Calculations on the point defect Ge(Zr) in orthorhombic PbZrO3 (Pbam) with hybrid DFT (HSE06) (remark: a charge may not be stable; the carriers may be the host's own; the host's gap is unsure) yield a (4+/3+) level relative to the valence band maximum of 0.23 eV and a (4+/3+) level's depth below the conduction band minimum of 3.69 eV.
Calculations on a free-standing (100) film of 6 cation layers cut from polar orthorhombic (Pca21) Hf0.5Zr0.5O2 (polar axis c, Hf and Zr in alternate planes, 1×2 cell, bare, doped with 2 In for Hf and 1 O vacancy per 51 Å² cell, dopants in the middle layers) with r2SCAN+rVV10 (remark: not checked against measurements; the doped film is only metastable; includes a rearrangement of a face) yield an incorporation energy per In dopant from C-type In2O3, with monoclinic HfO2 as by-product of 0.797 eV per In.
Calculations on a free-standing (101) film of 6 cation layers cut from tetragonal (P42/nmc) ZrO2 (indexed on a 3.6 × 3.6 × 5.2 Å cell, with 2 H2O taken up on each face, doped with 2 N for O and 1 O vacancy per 45 Å² cell, dopants in the outermost cation layer) with r2SCAN on r2SCAN+rVV10 geometries (remark: the same calculation in r2SCAN+rVV10 missed its lab check) yield a seg. energy w.r.t. film centre (negative = favourable) of -1.663 eV per N.
Calculations on an O atom (bonded to 2 In and 1 Ga; to 4 In without the defect; 2.20 Å from the defect) at interstitial H (charge -1; as a hydroxyl; nearest metals In at 2.5 Å, Ga at 2.7 Å, In at 2.8 Å, In at 2.8 Å and Ga at 2.9 Å) in In-Ga-O in the amorphous phase (In:Ga at. ratio 2:1) with LAK on r2SCAN geometries (remark: such values missed their lab check; a learned potential made the glass; it may ionize in a larger cell; metals trap two of the electrons, and in HSE06 such forms are almost never as stable as charge +1; includes a lasting rearrangement of the glass) yield a ¹⁷O quadrupole coupling constant (C_Q) of 3.15 MHz.
Calculations on the Pt(111)/w-Al0.67Sc0.33N(0001)/Pt(111) capacitor in short circuit (8 cation planes thick, ordered alloy with zigzag chains of the rarer cation, fcc Pt strained to fit the film, abrupt single-domain model, with Nb in place of the metal of the electrode's first plane at its top interface) with LDA on r2SCAN+rVV10 geometries (remark: not checked against measurements; an electrode reconstructed; such voltages were far off in lab checks, mostly with the wrong sign) yield a built-in voltage Vbi (top minus bottom electron barrier, D = 0) of -0.71 V.
Calculations on an In atom (bonded to 5 O; to 6 O without the defect; 2.45 Å from the defect) at an O vacancy holding two H (charge 0; as two H on metals; the missing O was bonded to 4 In; nearest metals In at 2.0 Å, In at 2.2 Å, In at 2.3 Å, In at 2.4 Å and In at 3.3 Å) in amorphous form of In2O3 with HSE06 on r2SCAN geometries (remark: such values missed their lab check, which had only other elements; a learned potential made the glass) yield a ¹¹⁵In NMR quadrupolar coupling parameter C_Q of 115 MHz.
Calculations on the reaction Ge-S + NH3 → Ge-NH2 + H-S of one molecule with one Ge-S bond in amorphous GeS2 network (at one 2.15 Å bond picked for a low transition state, with the attacked Ge bonded to 3 S, and the leaving S to 2 Ge at an angle of 105° to the bond, at the transition state) with r2SCAN+rVV10 (remark: a learned potential made the glass; the highest of 2 saddles) yield a Bader charge on the attacked Ge atom of 1.55 e, a Bader charge of the leaving sulfur of -0.56 e, a QTAIM charge of the molecule's N atom of -1.32 e and an AIM charge on the hydrogen atom being transferred of 0.32 e.
With RPBE on rescaled rev-vdW-DF2 geometries, we obtain for the NiAl(100) slab with one W atom substituted at the Ni site 4.3 Å below its Al-terminated surface (remark: the same calculation in rev-vdW-DF2 missed its lab check on pure metals; the clean slab may be magnetic) a substitution energy of W for Ni relative to solid W and ferromagnetic bulk Ni of 2.49 eV.
Calculations on the reaction SiCl3* → SiCl2* + Cl* on Ni-terminated δ-Ni2Si(100) (axes b < a < c) precovered with 13.4 Si per nm² (1.05 nm² cell) with harmonic transition-state theory on r2SCAN+rVV10//rev-vdW-DF2 (remark: the same calculation in rev-vdW-DF2 missed its lab check on clean surfaces' barriers; the surface itself rearranges; the barrier may be too high, as the path starts above the reactants' lowest state; the saddle has no imaginary mode on a rigid slab) yield a log10 kf(200 °C) in s⁻¹ of 4.6, a log10 kf(300 °C) in s⁻¹ of 6.0 and a log10 kf(400 °C) in s⁻¹ of 6.9.
Calculations on MoOF4 adsorbed on Mo(110) precovered with 10.7 O per nm² (1.12 nm² cell) with rev-vdW-DF2 (remark: this method missed its lab check on clean surfaces; the layer rearranges into a higher form than its reference, and a lower one may exist; an adsorbed state may be short-lived; the layer has a lower arrangement that the search missed) yield an adsorption energy (negative values indicate binding) of -1.63 eV.
With PBE0-D3(BJ)/SMD//B3LYP-D4, we obtain for the H2PO4⁻-induced splitting of the Si–N bond of the water-solvated silicon nitride cluster Si(NH2)F2-N(SiH3)2 (3 further explicit waters, etchant at 1 mol/L, associative path) (remark: this method missed its lab check) a ΔG for forming the fourth intermediate, an adduct, from the isolated reactants at 25 °C of -32.5 kJ mol⁻¹, a Gibbs energy of the hydrogen-transfer transition state TS5 referenced to infinitely separated reactants at 25 °C of -18.4 kJ mol⁻¹, a relative free energy ΔG of the adduct IM5 at 25 °C (separated reactants taken as zero) of -30.3 kJ mol⁻¹, a ΔG(isolated reactants → TS6) at 25 °C with the Si-N bond breaking in TS6 of -9.8 kJ mol⁻¹ and a relative free energy of the product complex (PC) at 25 °C, with the sum of the isolated reactants set to zero of -55.8 kJ mol⁻¹.
Calculations on an O atom (bonded to 2 Ga and 1 Zn at 1.84 to 2.02 Å) in Ga-Zn-O in the amorphous phase (Ga:Zn at. ratio 2:1) (defect-free, quenched sample 6) with HSE06 on r2SCAN geometries (remark: such values missed their lab check; a learned potential made the glass) yield a ¹⁷O quadrupole coupling constant (C_Q) of 5.20 MHz.
Calculations on Al(CH3)2 on Al-terminated γ-TiAl(110) with 7.3 I nm⁻² preadsorbed (1.37 nm² cell) with RPBE//rev-vdW-DF2 (remark: the same calculation in rev-vdW-DF2 missed its lab check on clean surfaces; the surface itself rearranges; the layer rearranges into a lower form than its reference; an adsorbed state may be short-lived; the layer has a lower arrangement that the search missed; the search may have missed a lower arrangement of the layer; may include a further rebuilding of the surface; it binds differently on the clean surface) yield an adsorption energy penalty vs. the clean surface (positive = weaker binding) of 0.39 eV.
With DFT (r2SCAN), we obtain for GaSb (F-43m) (in shear on (110) along [1-10], other stresses relaxed) a minimum eigenvalue of the acoustic tensor at 24.5% shear strain of 6.1 GPa.
Calculations on an O atom (bonded to 2 In, 1 Ga and 1 Zn; 3.07 Å from the defect) at an O vacancy (charge +2; the missing O was bonded to 1 In and 2 Ga; nearest metals Ga at 2.0 Å, In at 2.1 Å, In at 2.8 Å, Ga at 3.0 Å and Ga at 3.1 Å) in a-InGaZnO4 obtained at a quenching rate of 270 K ps⁻¹ with DFT (r2SCAN) (remark: such values missed their lab check; a learned potential made the glass) yield a ¹⁷O quadrupole coupling constant (C_Q) of 4.08 MHz and an asymmetry parameter η of the electric field gradient tensor of 0.33.
Calculations on the reaction Mo(CO)6* → Mo(CO)5* + CO* on Si-terminated tetragonal MoSi2(112) precovered with 3.6 N(CH3)2 per nm² (1.65 nm² cell) with r2SCAN+rVV10//rev-vdW-DF2 (remark: the same calculation in rev-vdW-DF2 missed its lab check on clean surfaces' barriers) yield an intrinsic activation energy of the surface step, from the adsorbed reactant of 1.34 eV and an ETS − E(gas-phase reactant) of 0.86 eV.
With r2SCAN molecular dynamics, we obtain for a recoiling Si atom in Si2N2O (sinoite structure, axes c < b < a, bonded to 3 N and 1 O, 200-atom cell at 0 K, kicked along [0.15 0.22 -1], 48° from pointing at a bonded neighbour, on a line that passes 0.8 Å from the N atom 3.1 Å ahead, one trajectory after a recoil of 61.6 eV) an E_kin of the PKA at 37.16 fs of 3.63 eV, an E_kin of the PKA at 54.68 fs of 0.49 eV, an E_kin of the PKA at 83.12 fs of 1.16 eV, an E_kin of the PKA at 123.6 fs of 1.57 eV, an E_kin of the PKA at 183.64 fs of 0.33 eV and an E_kin of the PKA at 275.7 fs of 0.09 eV.
With DFT (PBEsol), we obtain for one adsorbed Si atom on an Au(100) substrate (remark: not checked against measurements) an energy of adsorption from the free atom (negative for stable adsorption) of -5.538 eV.
With PBEsol (partly with r2SCAN force constants) + T-matrix and Boltzmann transport, we obtain for the point defect Rh(Si) in β-Si3N4 (charge +1, no free-carrier scattering, 1e20 defects/cm³, averaged over directions) (remark: the same calculation in r2SCAN missed its lab check on dopants that give free carriers; the defect's scattering is probably a little low; may not be converged in the phonon mesh; this method makes the pure crystal's conductivity far too high) a lattice thermal conductivity at room temperature with a boundary scattering length of 20 nm of 15.2 W m⁻¹ K⁻¹, a lattice thermal conductivity at room temperature with a boundary scattering length of 100 nm of 25.1 W m⁻¹ K⁻¹ and a lattice thermal conductivity at room temperature with a boundary scattering length of 1000 nm of 35.7 W m⁻¹ K⁻¹.
With ωB97M-V/SMD//B3LYP-D4, we obtain for the third activated complex of the reaction in which HF splits the tin–oxygen bond of Sn(OH)3-OSn(OH)3 (a cluster mimicking SnO2) in aqueous solution (6 further explicit waters, etchant at 1 mol/L, a path on which the metal first binds the new group; at this point: Sn-O breaks) (remark: the vibrations don't confirm a saddle) an IAO-derived charge of the tin center of 2.01 e and an IAO charge q(O) of the leaving atom of -0.72 e.
With ωB97X-D3(BJ), we obtain for an intermediate of the gas-phase ligand exchange Sc(Me-amd)Cp2 + AlH3 → ScHCp2 + AlH2(Me-amd) (singlet, with both the old and the new bonds; Me-amd: N,N'-dimethylacetamidinate) a Sc-N internuclear distance for the bond broken in going from reactants to products of 2.22 angstrom, a Mayer bond order (MBO) of the Sc–N bond cleaved during the reaction of 0.53, an Al-H internuclear distance for the bond broken in going from reactants to products of 1.65 angstrom, a Mayer bond order (MBO) of the Al–H bond cleaved during the reaction of 0.53, a distance between the Sc and H atoms that become bonded in the reaction of 1.92 angstrom and a Mayer bond order (MBO) of the Sc–H bond created during the reaction of 0.43.
Calculations on an In atom (bonded to 5 O; 3.50 Å from the defect) at interstitial H (charge -1; as H on metal; nearest metals In at 1.9 Å, In at 2.0 Å, In at 2.7 Å, In at 2.9 Å and In at 3.5 Å) in a-In–Ga–Zn–O with cation ratio In:Ga:Zn = 4:1:1 with HSE06 on r2SCAN geometries (remark: such values missed their lab check, which had only other elements; a learned potential made the glass; usually not the lowest form at this charge) yield a ¹¹⁵In NMR quadrupolar coupling parameter C_Q of -86 MHz.
With DD-r2SCAN + one-dimensional multiphonon theory with HSE06 coupling, we obtain for Ti on Si's site next to a vacancy of Si in 4H-SiC (P63mc) (on the hexagonal site of Si and the quasi-cubic site of Si, net spin 3 μB at charge -1 and 2 μB at charge -2) (remark: the same atoms are lower as another defect; the spin is unsure; the carrier moves to other atoms on the way, and a lower barrier may exist; from an extrapolated curve; other routes probably dominate; such values missed their lab check badly, and real capture can be far faster) a direct nonradiative multiphonon electron capture cross section at room temperature, initial charge state -1 of 5.2e-23 cm².
Calculations on GaMe3 adsorbed on bare Si(111), with adatoms and rest atoms (2×2) (coverage 0.65 per nm², intact) with r2SCAN+rVV10 (remark: at best metastable, as a reacted form is lower in r2SCAN+rVV10) yield a shortest Ga_ads–Si_surf bond distance of 2.56 angstrom and a largest-magnitude change in Ga-C bond length on adsorption (signed) of 0.041 angstrom.